DFT results

Within HSE06 on r2SCAN geometries, an In atom (bonded to 6 O; 3.70 Å from the defect) at an O vacancy holding two H (charge 0; as two H on metals; the missing O was bonded to 2 In and 2 Zn; nearest metals Zn at 2.0 Å, In at 2.1 Å, Zn at 2.5 Å, In at 2.7 Å and In at 3.4 Å) in amorphous In-Zn oxide (In:Zn = 1:1) (remark: such values missed their lab check, which had only other elements; a learned potential made the glass; the structure isn't a minimum in HSE06) is found to have a quadrupole coupling C_Q of ¹¹⁵In of 167 MHz.

Within rev-vdW-DF2, the band of the antisymmetric deformation of CH3 bonded to C (2 modes per cell) at the reacting site after the step O-H* + Ru(EtCp)2 → O-Ru(EtCp)* + EtCpH on hydroxylated α-Al2O3(0001), with 15.3 bridging OH per nm² (1.4 nm² cell) (remark: such values missed their lab check in r2SCAN+rVV10; the product may have lower forms) is found to have a harmonic wavenumber (intensity-weighted mean) of 1454 cm-1.

Within rev-vdW-DF2//r2SCAN+rVV10, the reaction OH(surface) + HBr(g) → Br(surface) + H2O(g) on hydroxylated MgO(111), with 13.1 bridging OH per nm², after replacing 13.1 OH per nm² by Br (0.92 nm² cell) (remark: not checked against measurements; a rebuilt layer, which a real surface needn't reach) is found to have a mean reaction energy (from zero up to this coverage) of 0.33 eV and a mean reaction energy (from 9.8 per nm² up to this coverage) of 0.33 eV.

Within r2SCAN+rVV10//rev-vdW-DF2, the surface reaction Al(C2H5)Cl* → Al(C2H5)* + Cl* over η2-CuAl(001) (Al/Cu termination, b < c < a setting) (remark: this method puts whole depositions too far uphill) is found to have a reaction energy (each species adsorbed separately) of 0.24 eV.

The recoil ejection of GeCl2 from the surface of p(2×2)-reconstructed Ge(100) slab (initially adsorbate-free, tilted dimers) with Cl added at a surface density of 12.5 nm⁻² (center-of-mass impulse on GeCl2 along the outward normal, with its Ge atom 1.46 Å below the highest atom and 2 Ge-Ge bonds to the substrate, cell area 1.28 nm², T = 0 K) was studied in RPBE on r2SCAN geometries (remark: the same calculation in r2SCAN missed its lab check on differences between elements' cohesive energies), where its frozen-atom removal energy (to take neutral GeCl2 far away with every atom frozen) equals 1.30 eV.

Within r2SCAN, an O atom (bonded to 2 Ga and 1 Zn; 3.01 Å from the defect) at an O vacancy holding one H (charge +1; as H on metal; the missing O was bonded to 3 Ga; nearest metals Ga at 1.7 Å, Ga at 2.3 Å, Ga at 2.5 Å, Ga at 2.9 Å and Ga at 3.3 Å) in amorphous oxide of Ga and Zn in the atomic ratio 5:1 (remark: such values missed their lab check; a learned potential made the glass) is found to have a quadrupole coupling C_Q of ¹⁷O of 5.46 MHz and a field-gradient asymmetry η of 0.33.

Within transition-state theory on rev-vdW-DF2//r2SCAN+rVV10, the reaction H* + H* → H2(g) (recombinative desorption) at two top atoms that face each other across a trough (Si-H and Ge-H) on H-covered Si(110) (1.25 nm² cell) (remark: r2SCAN+rVV10 missed its lab check on barriers) is found to have a log10 of the rate constant of crossing the barrier in s⁻¹ (400 °C) of -0.2, a log10 of the rate constant of crossing the barrier in s⁻¹ (600 °C) of 3.2, a log10 of the rate constant of crossing the barrier in s⁻¹ (800 °C) of 5.4 and a log10 of the rate constant of crossing the barrier in s⁻¹ (1000 °C) of 6.8.

A freestanding 1.23-nm-thick (100)-oriented thin film of dinickel silicide (Pnma, No. 62) (30 atomic planes, both surfaces truncated at the Ni plane 0.63 Å above the next Ni plane) was studied in PBEsol on rescaled r2SCAN geometries, where its density of states at the Fermi level equals 0.512 states/(eV atom).

Within DD-PBE0 on HSE06 geometries, the nitrogen–nitrogen complex (N_{O}–N_{O}) in monoclinic zirconium(IV) oxide (q = +1, S = 1/2, 3-fold and 3-fold coordinated O sites with mean Zr–O distances of 2.09 and 2.09 Å, approximate C1 symmetry) is found to have a net spin on all the N atoms of 0.82 electrons, a net spin on all the O atoms of 0.08 electrons and a net spin on all the Zr atoms of 0.10 electrons.

Within rev-vdW-DF2, the band of the wag of CH2 bonded to Al and C (mixed with the rock of CH3 bonded to C; 2 modes per cell) at the reacting site after the step O-H* + AlEt3 → O-AlEt2* + C2H6 on hydroxylated m-HfO2(-111) surface (OH coverage: 2.3 nm⁻² terminal, 2.3 nm⁻² bridging) (slab model with a cell area of 1.3 nm²) (remark: not checked against measurements; the product may have lower forms) is found to have an infrared intensity (per cell, field normal to the surface) of 2.8 km/mol.

decomposition of adsorbed Mo(CH2CHCHCH2)3 to adsorbed Mo(CH2CHCHCH2)2 and adsorbed CH2CHCHCH2 on Mo(110) with 11.4 preadsorbed H atoms per nm² (periodic surface cell of 1.75 square nanometres) was studied in harmonic transition-state theory on RPBE//rev-vdW-DF2 (remark: the barrier may be far too high, as the path may not begin at the reactant's lowest pose; may be too fast, as any rise to the separated fragments isn't counted), where its log10 of the reaction probability per collision from the gas (300 °C, if the layer doesn't block it) equals -17.8.

HfS2 (P-3m1) with N replacing 2.08% of the S atoms, i.e. 6.2×10²⁰ N atoms per cm³ (layered bulk, neutral dopants in a periodic supercell, undoped r2SCAN+rVV10 lattice parameters, without SOC) was studied in LAK on r2SCAN+rVV10 geometries (remark: not checked against measurements), where its shift on doping of the lowest level into which the conduction band edge splits equals -0.052 eV, its spectral weight of the lowest level into which the conduction band edge splits equals 63 %, its shift on doping of the second-lowest level into which the conduction band edge splits equals 0.329 eV, its spectral weight of the second-lowest level into which the conduction band edge splits equals 21 %, its shift on doping of the third-lowest level into which the conduction band edge splits equals 0.532 eV and its spectral weight of the third-lowest level into which the conduction band edge splits equals 11 %.

O atoms randomly occupying interstitial sites in vanadium disilicide (P6_222, No. 180) (defect-to-lattice-site ratio 3.2:100, initial spin moments aligned parallel) was studied in PBEsol (remark: the interstitials may not be on their most stable site), where its shortest distance from O to the nearest O equals 3.50 Å, its shortest distance from O to the nearest V equals 1.95 Å, its shortest distance from O to the nearest Si equals 1.75 Å, its shortest distance from V to the nearest V equals 2.65 Å, its shortest distance from V to the nearest Si equals 2.39 Å and its shortest distance from Si to the nearest Si equals 2.34 Å.

W(CO)6/Pd(111), clean surface (adsorbed without dissociation, 0.95/nm²) was studied in r2SCAN+rVV10 (remark: at best metastable, as a reacted form is lower in r2SCAN+rVV10), where its deformation energy of the surface equals 0.23 eV, its deformation energy of the adsorbate equals 2.64 eV, its interaction energy of the deformed adsorbate and surface equals -5.64 eV and its nonlocal dispersion term of the adsorption energy equals -0.98 eV.

Within PBE0-D3(BJ) on r2SCAN+rVV10 geometries, the reaction Si-Si + CH3OH → Si-OCH3 + H-Si of one molecule with one Si-Si bond in hydrogenated a-Si containing 10 atomic percent hydrogen (represented by H12Si108) (at one 2.43 Å bond picked for a low product, with the attacked Si bonded to 4 Si, and the leaving Si to 4 Si at angles of 62°, 91° and 119° to the bond) (remark: not checked against measurements; a learned potential made the glass; some cells of the glass have a lower form) is found to have an energy of the molecule beside the bond before it reacts (relative to the free gas and the empty glass) of 1.24 eV.

substitutional Sb on a Si site at the tetragonal MoSi2(110)/bilayer-graphene coincidence interface (solute coverage of one atom per 0.71 nm², surface unit cells matched 4:13, relative rotation 13.9°, 2.1% and 1.8% strain on graphene) was studied in r2SCAN+rVV10 (remark: not checked against measurements; an idealized interface, with no sites tried inside the graphene), where its segregation energy from a substitutional site in bulk MoSi2 (negative if bound) (most stable site) equals -1.69 eV.